Au4Pd2Y (I4/mmm), 197Au Mössbauer resonance
functional: r²SCAN
QS(Au): 2.35 mm/s
principal component of the electric field gradient at the gold site: 20.3 ×10²¹ V/m²
electric field gradient asymmetry η at the gold nucleus: 0.76

Ir3NbCa2 (P6_3/mmc), 193Ir Mössbauer resonance
functional: r²SCAN
QS(Ir): 5.08 mm/s
principal component of the electric field gradient at the iridium site: 32.6 ×10²¹ V/m²
electric field gradient asymmetry η at the iridium nucleus: 0.27

IrCoLa2N (P4/mmm), 193Ir Mössbauer resonance
functional: r²SCAN
QS(Ir): -0.07 mm/s

IrSn3S8 (R-3m), 193Ir Mössbauer resonance
functional: r2SCAN+rVV10
QS(Ir): 0.99 mm/s
principal component of the electric field gradient at the iridium site: 6.43 ×10²¹ V/m²
electric field gradient asymmetry η at the iridium nucleus: 0.00

Y6Au2S (P21/c), 197Au Mössbauer spectrum
functional: r²SCAN
QS(Au): 2.80 mm/s
principal component of the electric field gradient at the gold site: 24.3 ×10²¹ V/m²
electric field gradient asymmetry η at the gold nucleus: 0.73

AuCsAsS3 (C2/m), 197Au Mössbauer resonance
functional: r2SCAN+rVV10
QS(Au): -5.73 mm/s
principal component of the electric field gradient at the gold site: -53.9 ×10²¹ V/m²
electric field gradient asymmetry η at the gold nucleus: 0.10

IrCs2O2F4 (C2/m), 193Ir Mössbauer resonance
functional: r²SCAN
QS(Ir): 8.97 mm/s
principal component of the electric field gradient at the iridium site: 51.2 ×10²¹ V/m²
electric field gradient asymmetry η at the iridium nucleus: 0.93

ZnIrCa2 (Amm2), 193Ir Mössbauer resonance
functional: r²SCAN
QS(Ir): 1.29 mm/s
principal component of the electric field gradient at the iridium site: 8.16 ×10²¹ V/m²
electric field gradient asymmetry η at the iridium nucleus: 0.40

TaAuS3 (Pnma), 197Au Mössbauer resonance
functional: r²SCAN
QS(Au): -1.70 mm/s
principal component of the electric field gradient at the gold site: -15.7 ×10²¹ V/m²
electric field gradient asymmetry η at the gold nucleus: 0.37

Rh6IrAl (P4/mmm), 193Ir Mössbauer spectrum
functional: r²SCAN
QS(Ir): 0.02 mm/s
principal component of the electric field gradient at the iridium site: 0.11 ×10²¹ V/m²
electric field gradient asymmetry η at the iridium nucleus: 0.00

NbIr2Te6 (C2/m), 193Ir Mössbauer spectrum
functional: r2SCAN+rVV10
QS(Ir): 1.45 mm/s
principal component of the electric field gradient at the iridium site: 9.07 ×10²¹ V/m²
electric field gradient asymmetry η at the iridium nucleus: 0.50

Au2Cu3Ni2 (C2/m), 197Au Mössbauer resonance
functional: r²SCAN
QS(Au): 0.36 mm/s
principal component of the electric field gradient at the gold site: 2.97 ×10²¹ V/m²
electric field gradient asymmetry η at the gold nucleus: 0.98

AlGa2IrGd3Ge2 (Amm2), 193Ir Mössbauer resonance
functional: r²SCAN
QS(Ir): -1.19 mm/s
principal component of the electric field gradient at the iridium site: -7.72 ×10²¹ V/m²
electric field gradient asymmetry η at the iridium nucleus: 0.00

CaNi4Ir (Cmmm), 193Ir Mössbauer spectrum
functional: r²SCAN
QS(Ir): -2.94 mm/s
principal component of the electric field gradient at the iridium site: -18.1 ×10²¹ V/m²
electric field gradient asymmetry η at the iridium nucleus: 0.58

Au2CaF8 (Pnnm), 197Au Mössbauer resonance
functional: r²SCAN
QS(Au): -2.10 mm/s
principal component of the electric field gradient at the gold site: -19.5 ×10²¹ V/m²
electric field gradient asymmetry η at the gold nucleus: 0.29

BaAuIn2Si (I4mm), 197Au Mössbauer spectrum
functional: r²SCAN
QS(Au): -1.64 mm/s
principal component of the electric field gradient at the gold site: -15.5 ×10²¹ V/m²
electric field gradient asymmetry η at the gold nucleus: 0.00

Sr2AgAuSb2 (P-6m2), 197Au Mössbauer spectrum
functional: r2SCAN+rVV10
QS(Au): 4.03 mm/s
principal component of the electric field gradient at the gold site: 38.0 ×10²¹ V/m²
electric field gradient asymmetry η at the gold nucleus: 0.00

AuAgSe4 (P2/c), 197Au Mössbauer resonance
functional: r²SCAN
QS(Au): 2.60 mm/s
principal component of the electric field gradient at the gold site: 24.3 ×10²¹ V/m²
electric field gradient asymmetry η at the gold nucleus: 0.23

Sr2PtAuGa4 (Amm2), 197Au Mössbauer spectrum
functional: r²SCAN
QS(Au): -1.30 mm/s
principal component of the electric field gradient at the gold site: -10.8 ×10²¹ V/m²
electric field gradient asymmetry η at the gold nucleus: 0.93

AuAg6 (R-3m), 197Au Mössbauer resonance
functional: r²SCAN
QS(Au): -0.05 mm/s

Mo3Mn8Ir (P3m1), 193Ir Mössbauer spectrum
functional: r²SCAN
QS(Ir): -0.57 mm/s
principal component of the electric field gradient at the iridium site: -3.24 ×10²¹ V/m²
electric field gradient asymmetry η at the iridium nucleus: 0.97

AuK3Se13 (P2/c), 197Au Mössbauer resonance
functional: r2SCAN+rVV10
QS(Au): 1.67 mm/s
principal component of the electric field gradient at the gold site: 15.7 ×10²¹ V/m²
electric field gradient asymmetry η at the gold nucleus: 0.12

Pt5IrNi4 (P4/mmm), 193Ir Mössbauer resonance
functional: r²SCAN
QS(Ir): 0.24 mm/s
principal component of the electric field gradient at the iridium site: 1.53 ×10²¹ V/m²
electric field gradient asymmetry η at the iridium nucleus: 0.00

AuCu3Sr2 (Fmmm), 197Au Mössbauer resonance
functional: r²SCAN
QS(Au): 2.49 mm/s
principal component of the electric field gradient at the gold site: 23.5 ×10²¹ V/m²
electric field gradient asymmetry η at the gold nucleus: 0.01